First-principles data

| Compound | Space group | Method | Largest atomic moment [μB] | Magnetisation [T] | Lead of parallel spins over the best other order [meV per magnetic atom] |
|---|---|---|---|---|---|
| triclinic MoSn<sub>7</sub>O<sub>16</sub> | P-1, No. 2 | r²SCANh | 1.11 | 0.00 | -1 |